Computed values

compound & symmetry & system & theory & remark & result \\
\hline
(010)-oriented ordered W$_{0.5}$Mo$_{0.5}$GeSi surface & Amm2, no. 38 & 6.9 Å thick film & N12 & doubtful & DOS within ~0.2 eV of E$_F$ 0.680 states/eV per atom \\
NbIr & Pmma, no. 51 & titanium substituting for niobium (site 2 of 2), site fraction 1/12 & PBEsol & - & DOS within ~0.4 eV of E$_F$ 0.860 states/eV per atom \\